Crystal  Space group  System  Theory  Remark  Energy of the first plasmon for the polarisation of highest conductivity or averaged over polarisations [eV]
Zr6P2N  #189  -  r2SCAN, for the best-conducting or the mean polarisation  above a zero of ε1 at 0.96 eV that is too damped to count  18.78
BaCdGa3  #119  -  r2SCAN, for the best-conducting or the mean polarisation  above a zero of ε1 at 1.30 eV that is too damped to count  11.34
Nb2S  C2/m  -  r2SCAN, for the best-conducting or the mean polarisation  above a zero of ε1 at 1.04 eV that is too damped to count  22.18
CaCu2Ga3  #191  -  r2SCAN, for the best-conducting or the mean polarisation  above a zero of ε1 at 1.06 eV that is too damped to count  13.89
CaMg4Ir  #51  -  r2SCAN, for the best-conducting or the mean polarisation  -  10.24
Ca2PtGe3  #191  -  r2SCAN, for the best-conducting or the mean polarisation  -  1.33
GeVO2  #166  -  r2SCAN, for the best-conducting or the mean polarisation  above a zero of ε1 at 4.22 eV that is too damped to count  11.64
RuCu2Zn5  #139  -  r2SCAN, for the best-conducting or the mean polarisation  above a zero of ε1 at 2.07 eV that is too damped to count  14.86
Ni3PtAl4  #123  wavelength: 633, thickness: 10  r2SCAN, for the best-conducting or the mean polarisation  above a zero of ε1 at 1.95 eV that is too damped to count  19.19
TaRu3  #187  -  r2SCAN, for the best-conducting or the mean polarisation  above a zero of ε1 at 1.13 eV that is too damped to count  11.13
RbSn2Sb2  R-3m  -  r2SCAN+rVV10, for the best-conducting or the mean polarisation  above a zero of ε1 at 0.46 eV that is too damped to count  11.49
Hf (hafnium)  #191  -  r2SCAN, for the best-conducting or the mean polarisation  above a zero of ε1 at 1.44 eV that is too damped to count  16.91